Computed values

## Fe3Ni5Pt2 [P3m1, #156]
EAM (force field) results
bulk modulus B_0: 158 GPa

## AuPd5 [P4/mmm, #123]
r²SCAN results
bulk modulus B_0: 180 GPa

## C3Hf2OZr2 [R-3m, #166], under 15 GPa
r²SCAN results
bulk modulus B_0: 288 GPa